When CaAu2Zn3 in P6/mmm is calculated with DFT-r2SCAN, the volume-specific absorption cross-section σ_abs/V of a small sphere in H₂O (400–700 nm) is 21 μm²/μm³ and the volume-specific absorption cross-section σ_abs/V of a small sphere in H₂O (700–1350 nm) is 1.9 μm²/μm³. We ran DFT-r2SCAN on CaLaAu4 in I-4m2, No. 119 and found that its volume-specific absorption cross-section σ_abs/V of a small sphere in H₂O (400–700 nm) is 28 μm²/μm³ and its volume-specific absorption cross-section σ_abs/V of a small sphere in H₂O (700–1350 nm) is 7.1 μm²/μm³. When RhIr2InB in P4/mmm, No. 123 is calculated with DFT-r2SCAN, the volume-specific absorption cross-section σ_abs/V of a small sphere in H₂O (400–700 nm) is 13 μm²/μm³ and the volume-specific absorption cross-section σ_abs/V of a small sphere in H₂O (700–1350 nm) is 3.6 μm²/μm³. When Pd5Cu4Au4 in I4/m is calculated with DFT-r2SCAN, the volume-specific absorption cross-section σ_abs/V of a small sphere in H₂O (400–700 nm) is 20 μm²/μm³ and the volume-specific absorption cross-section σ_abs/V of a small sphere in H₂O (700–1350 nm) is 4.5 μm²/μm³.